Calculated properties

formula, symmetry, case, functional, remark, formation energy [eV atom⁻¹]
Ge2H6O2S, Cmcm, -, SevenNet-0 (machine-learned potential), doubtful: it includes the strain energy of another functional's geometry, -0.16
Ca₂LaYMg₄Si₄, C2/m, -, r²SCAN, -, -0.45
Ni2In-type dicobalt germanide, -, -, AM05, -, -0.19
Sb₂As₂Se₃Te₃, R3m, -, MACE-MPA-0+D3(BJ) (machine-learned potential), -, -0.14
InAu2Sb, P4/mmm, -, PET-OMAD-S (machine-learned potential), -, -0.06
MgAu₂F₁₂, P4̄m2, -, rev-vdW-DF2, -, -1.36
Fe2Co9Cu, P4/mmm, -, r²SCAN, -, 0.01
Be₂GeSiAs₄, Ama2, -, r²SCAN, -, -0.24
Zr4Se3S, C2, -, optB88-vdW, doubtful: it includes the strain energy of another functional's geometry, -1.49
ScTaCoSi₂, C2/m, -, N12, -, -0.94
Pd₂C, I4/mcm, -, HSE, doubtful, 0.87
CaSn2Zn3O6, P4mm, -, LDA, -, -1.67
Hf₂Co₂SiGe₃, Amm2, -, r2SCAN+rVV10, -, -0.35
RuCo₂Ni, Cm, -, GGA-PBEsol, -, 0.13
Hf₃S, P6₃22, -, SevenNet-0 (machine-learned potential), doubtful: it relaxed to a cell whose proportions differ from the given one's by over 8%, -0.67
Ga₂TeS, P6̄m2, "P3m1 ordering, 0% unlike pairs", MS2, doubtful: it includes the strain energy of another functional's geometry, -0.45